DFT results

Q: What does r2SCAN give for the Ir-Zn-Al compound Ir2ZnAl8 [C2/m]?
A: The reflectance (450 nm) is 53 %, the reflectance (550 nm) is 56 %, the reflectance (633 nm) is 53 % and the reflectance (650 nm) is 53 %.

Task: estimate the r2SCAN result for AgAl4 [I4/m].
Answer: reflectance (450 nm) 81 %, reflectance (550 nm) 77 %, reflectance (633 nm) 77 % and reflectance (650 nm) 77 %

Task: estimate the r2SCAN result for Rh2GaSi (rhodium gallium silicide) [P4/mmm].
Answer: reflectance (450 nm) 49 %, reflectance (550 nm) 48 %, reflectance (633 nm) 52 % and reflectance (650 nm) 53 %

Task: estimate the r2SCAN result for the Y-Rh-Bi compound YRhBi [Pnma].
Answer: reflectance (450 nm) 43 %, reflectance (550 nm) 42 %, reflectance (633 nm) 43 % and reflectance (650 nm) 43 %

Task: estimate the r2SCAN result for BaMg2PtIn [I4mm].
Answer: reflectance (450 nm) 54 %, reflectance (550 nm) 59 %, reflectance (633 nm) 64 % and reflectance (650 nm) 66 %

Q: What does r2SCAN give for Ca2FeAuN (calcium iron gold nitride) [P4/mmm]?
A: The reflectance (450 nm) is 45 %, the reflectance (550 nm) is 51 %, the reflectance (633 nm) is 42 % and the reflectance (650 nm) is 41 %.

Task: estimate the r2SCAN result for Pd2AgGe4 (palladium silver germanide) [R-3m].
Answer: reflectance (450 nm) 66 %, reflectance (550 nm) 64 %, reflectance (633 nm) 65 % and reflectance (650 nm) 67 %

Q: What does r2SCAN give for the Ni-Cu-Al compound Ni5CuAl2 [I4/mmm]?
A: The reflectance (450 nm) is 57 %, the reflectance (550 nm) is 65 %, the reflectance (633 nm) is 66 % and the reflectance (650 nm) is 66 %.

Q: What does r2SCAN give for SrRhGe2 (strontium rhodium germanide) [Cmcm]?
A: The reflectance (450 nm) is 39 %, the reflectance (550 nm) is 47 %, the reflectance (633 nm) is 56 % and the reflectance (650 nm) is 58 %.

Task: estimate the r2SCAN result for TaNb14Ge [P4/mmm].
Answer: reflectance (450 nm) 54 %, reflectance (550 nm) 56 %, reflectance (633 nm) 64 % and reflectance (650 nm) 65 %

Q: What does r2SCAN give for BaSc4Al5 [P4/mmm]?
A: The reflectance (450 nm) is 56 %, the reflectance (550 nm) is 58 %, the reflectance (633 nm) is 60 % and the reflectance (650 nm) is 60 %.

Q: What does r2SCAN give for La2Ir5P2 (lanthanum iridium phosphide) [P4/mmm]?
A: The reflectance (450 nm) is 51 %, the reflectance (550 nm) is 53 %, the reflectance (633 nm) is 58 % and the reflectance (650 nm) is 59 %.

Task: estimate the r2SCAN result for MgRh4Ir3 [C2/m].
Answer: reflectance (450 nm) 72 %, reflectance (550 nm) 77 %, reflectance (633 nm) 78 % and reflectance (650 nm) 78 %

Task: estimate the r2SCAN result for Sc3Ge2S [Immm].
Answer: reflectance (450 nm) 42 %, reflectance (550 nm) 40 %, reflectance (633 nm) 41 % and reflectance (650 nm) 42 %

Q: What does r2SCAN give for Sn2SbO6 [P4_2/mnm]?
A: The reflectance (450 nm) is 6 %, the reflectance (550 nm) is 12 %, the reflectance (633 nm) is 16 % and the reflectance (650 nm) is 15 %.

Task: estimate the r2SCAN result for Pd2IrSe2 (palladium iridium selenide) [Ibam].
Answer: reflectance (450 nm) 50 %, reflectance (550 nm) 53 %, reflectance (633 nm) 52 % and reflectance (650 nm) 53 %